DFT results

Compound & Space group & Method & Result \\
\hline
TlCr(SO4)2 & No. 147 & r2SCAN+U & Curie temperature 3.9 K; mean field temperature 8.1 K; Curie Weiss temperature 8.1 K; magnon bandwidth 2.1 meV \\
TbWC2 & Pnma & r²SCAN & resistivity times mean free path along worst axis 33.0 ×10⁻¹⁶ Ω m² \\